Computed values

According to DFT (r2SCAN), an O atom (bonded to 2 Ga and 1 Zn at 1.83 to 1.99 Å) (the higher in coupling of 2 such) in low-density amorphous InGaZnO4 (4.75 g/cm³) (defect-free quenched configuration #1) (remark: such values missed their lab check; a learned potential made the glass) has a ¹⁷O C_Q of 4.86 MHz and a η (EFG) of 0.36.